Calculated properties

Task: estimate the PBEsol ΔSCF on r²SCAN+rVV10 geometries result for an O atom (in C3H9O3Ti; bonded to C and Ti; one of 2 alike) of the adsorbed product of the step O-H* + Ti(OMe)4 → O-Ti(OMe)3* + MeOH on hydroxylated anatase TiO2(001), with 4.7 terminal OH per nm² (coverage 0.78 per nm²) (remark: its lab check passed, but had no case like this; the real surface's full reconstruction is left out; the product may have lower forms).
Answer: core-level O 1s binding energy (from the vacuum level of the adsorbate-free surface, calibrated to one measured line) 537.12 eV and core-level O 1s binding-energy shift (relative to the substrate's own line) 1.44 eV

Task: estimate the PBEsol ΔSCF on r²SCAN+rVV10 geometries result for an O atom (bonded to C, and to Hf of the surface; accepting an H bond from O) of intact adsorbed 2,2,6,6-tetramethyl-3,5-heptanedione (enol) on monoclinic HfO₂(1̄11) hydroxylated to 2.3 bridged and 2.3 terminal OH groups/nm² (coverage 0.57 × 10¹⁴ cm⁻²) (remark: its lab check passed, but had no case like this; at best metastable, as a reacted form is lower).
Answer: core-level O 1s binding energy (from the vacuum level of the adsorbate-free surface, calibrated to one measured line) 537.39 eV and core-level O 1s binding-energy shift (relative to the substrate's own line) 2.04 eV

Q: What does HSE06 ΔSCF on r²SCAN+rVV10 geometries give for a surface O atom (bonded to H and Ge, and to Al of the adsorbate; 0.1 Å below the adsorbate-free surface's top heavy atom) beside the adsorbed product of the step O-H* + AlMe2(OiPr) → O-AlMe(OiPr)* + CH4 on Ge(100)-(2×1) with every dimer capped by one OH and one H, the OH groups aligned on one side of the row (coverage 0.78 × 10¹⁴ cm⁻²) (remark: its lab check passed, but had no case like this; the product may have lower forms)?
A: The core-level O 1s binding energy (from the vacuum level of the adsorbate-free surface, calibrated to one measured line) is 537.45 eV.

Task: estimate the PBEsol ΔSCF on r²SCAN+rVV10 geometries result for an O atom (in a molecule with no bond to the surface; bonded to 2 H; accepting an H bond from O, donating 2 H bonds to O) of intact adsorbed H2O on α-cristobalite SiO₂(101) surface with 2.4 OSi(CH3)3 and 2.4 OH groups per nm² (coverage 0.61 × 10¹⁴ cm⁻²) (remark: its lab check passed, but had no case like this; one of several forms of this termination).
Answer: core-level O 1s binding energy (from the vacuum level of the adsorbate-free surface, calibrated to one measured line) 537.63 eV and core-level O 1s binding-energy shift (relative to the substrate's own line) 0.40 eV

Task: estimate the HSE06 ΔSCF on r²SCAN+rVV10 geometries result for a surface O atom (bonded to 3 Al, and to Hf of the adsorbate; 1.8 Å below the adsorbate-free surface's top heavy atom) beside intact adsorbed Hf(OEt)4 on OH-terminated amorphous Al₂O₃ (7.2 OH nm⁻²) (coverage 0.45 × 10¹⁴ cm⁻²) (remark: its lab check passed, but had no case like this; one small patch, and a learned potential made the glass; the surface is metastable, as it has a lower form; a bond of the surface opens).
Answer: core-level O 1s binding energy (from the vacuum level of the adsorbate-free surface, calibrated to one measured line) 535.63 eV and core-level O 1s binding-energy shift (relative to the substrate's own line) -0.36 eV

Q: What does PBEsol ΔSCF on r²SCAN+rVV10 geometries give for a surface O atom (bonded to 3 Ga; 0.1 Å above the adsorbate-free surface's top heavy atom) beside intact adsorbed acetylacetone (enol) on adsorbate-free β-Ga₂O₃(010) (coverage 0.73 × 10¹⁴ cm⁻²) (remark: its lab check passed, but had no case like this; the surface is metastable, as it has a lower form; at best metastable, as a reacted form is lower; a bond of the surface opens)?
A: The core-level O 1s binding energy (from the vacuum level of the adsorbate-free surface, calibrated to one measured line) is 536.49 eV and the core-level O 1s binding-energy shift (relative to the substrate's own line) is 0.07 eV.

Task: estimate the r²SCAN ΔSCF on r²SCAN+rVV10 geometries result for a surface O atom (bonded to H and Zn, and to Al of the adsorbate; donating an H bond to O; 0.1 Å above the adsorbate-free surface's top heavy atom) beside the adsorbed product of the step O-H* + AlCl3 → O-AlCl2* + HCl on hydroxylated wurtzite ZnO(101̄0) bearing terminal OH, bridging OH and H₂O at 3.0, 3.0 and 3.0 per nm² respectively (coverage 0.75 × 10¹⁴ cm⁻²) (remark: its lab check passed, but had no case like this; the product may have lower forms).
Answer: core-level O 1s binding energy (from the vacuum level of the adsorbate-free surface, calibrated to one measured line) 536.33 eV, core-level O 1s binding-energy shift (relative to the substrate's own line) 1.37 eV, initial-state part of the O 1s shift (relative to the substrate's own line) 0.02 eV and final-state (screening) part of the O 1s shift (relative to the substrate's own line) 1.35 eV

Q: What does HSE06 ΔSCF on r²SCAN+rVV10 geometries give for a surface O atom (bonded to Si, and to Hf of the adsorbate; level with the adsorbate-free surface's top heavy atom) beside reacted Hf(NMe2)4 (turned into C8H25HfN4 (with H from the slab, on O)) on Si0.5Ge0.5(100), with OH on each dimer's Si and H on its Ge, on alternate sides of the row (coverage 0.82 per nm²) (remark: its lab check passed, but had no case like this; one random arrangement of the alloy; other products may be lower)?
A: The core-level O 1s binding energy (from the vacuum level of the adsorbate-free surface, calibrated to one measured line) is 534.78 eV.

Task: estimate the PBEsol ΔSCF on r²SCAN+rVV10 geometries result for an O atom (in CO2; bonded to C, and to Al of the surface) of reacted CO2 (turned into CH2NO2 (with NH2 from the slab, on Al)) on NH₂-terminated AlN(0001) with NH₃ replacing NH₂ on one in four of the top Al atoms (coverage 1.00 × 10¹⁴ cm⁻²) (remark: its lab check passed, but had no case like this; the slab has an unscreened polarization field; the slab's own field lowers the top's lines by roughly 0.55 eV against the substrate's; other products may be lower).
Answer: core-level O 1s binding energy (from the vacuum level of the adsorbate-free surface, calibrated to one measured line) 536.14 eV

Q: What does r²SCAN ΔSCF give for an O atom (bonded to 2 Hf at 2.10 to 2.25 Å and 2 W at 2.14 to 2.28 Å; 2.9 Å from the defect's centre; 1.7 Å into the amorphous HfO2 from the electrode's outer plane) at interstitial H (1.2 Å outside the electrode's outer plane) in a stack of amorphous HfO₂ sandwiched between W(110) electrodes with 6.2 additional O atoms/nm² (remark: atoms' shifts narrowly missed their lab check; one small model of the interface; the stack has a lower, rebuilt form; the oxide's binding energies are probably too high)?
A: The core-level O 1s binding energy (from the Fermi level, calibrated to one measured line) is 530.98 eV.

Q: What does PBEsol ΔSCF on r²SCAN+rVV10 geometries give for a surface O atom (bonded to H and Si, and to Si of the adsorbate; donating an H bond to O; 0.1 Å below the adsorbate-free surface's top heavy atom) beside intact adsorbed SiH2 on Si(100)-(2×1) with every dimer capped by one OH and one H, the OH groups aligned on one side of the row (coverage 0.85 × 10¹⁴ cm⁻²) (remark: its lab check passed, but had no case like this; the surface is metastable, as it has a lower form; at best metastable, as a reacted form is lower)?
A: The core-level O 1s binding energy (from the vacuum level of the adsorbate-free surface, calibrated to one measured line) is 537.79 eV.

Q: What does HSE06 ΔSCF on r²SCAN+rVV10 geometries give for a surface O atom (bonded to 2 Zr, and to C of the adsorbate; level with the adsorbate-free surface's top heavy atom) beside intact adsorbed dicobalt hexacarbonyl tert-butylacetylene on clean m-ZrO₂(1̄11) (coverage 0.75 × 10¹⁴ cm⁻²) (remark: its lab check passed, but had no case like this; at best metastable, as a reacted form is lower; less sure, as electrons probably drifted into a level that the hole pulls down)?
A: The core-level O 1s binding energy (from the vacuum level of the adsorbate-free surface, calibrated to one measured line) is 536.40 eV and the core-level O 1s binding-energy shift (relative to the substrate's own line) is 1.22 eV.

Q: What does r²SCAN ΔSCF on r²SCAN+rVV10 geometries give for a surface O atom (bonded to 2 Sn, and to Ga of the adsorbate; 0.7 Å below the adsorbate-free surface's top heavy atom) beside the adsorbed product of the step O-GaMe2* + H2O → O-GaMe(OH)* + CH4 (earlier: GaMe3 binds at O-H and loses Me as CH4) on rutile SnO₂(110) hydroxylated to 4.7 terminal OH and 4.7 bridging OH per nm² (coverage 0.78 × 10¹⁴ cm⁻²) (remark: its lab check passed, but had no case like this; the product may have lower forms)?
A: The core-level O 1s binding energy (from the vacuum level of the adsorbate-free surface, calibrated to one measured line) is 536.20 eV, the core-level O 1s binding-energy shift (relative to the substrate's own line) is 0.19 eV, the initial-state part of the O 1s shift (relative to the substrate's own line) is 0.00 eV and the final-state (screening) part of the O 1s shift (relative to the substrate's own line) is 0.19 eV.

Task: estimate the r²SCAN ΔSCF on r²SCAN+rVV10 geometries result for an O atom (bonded to C; accepting an H bond from O) of intact adsorbed hexafluoroacetylacetone (enol) on bare MgO(100) (coverage 0.71 per nm²) (remark: its lab check passed, but had no case like this; at best metastable, as a reacted form is lower; a bond of the surface opens).
Answer: core-level O 1s binding energy (from the vacuum level of the adsorbate-free surface, calibrated to one measured line) 535.69 eV, core-level O 1s binding-energy shift (relative to the substrate's own line) 1.82 eV, initial-state part of the O 1s shift (relative to the substrate's own line) 1.51 eV and final-state (screening) part of the O 1s shift (relative to the substrate's own line) 0.31 eV

Task: estimate the PBEsol ΔSCF on r²SCAN+rVV10 geometries result for an O atom (bonded to 3 Co of the surface) of reacted SOCl2 (split into S (on Co), O (on Co) and 2 × Cl (on Co)) on bare Co(0001) slab (coverage 1.19 × 10¹⁴ cm⁻²) (remark: other products may be lower).
Answer: core-level O 1s binding energy (from the Fermi level, calibrated to one measured line) 529.67 eV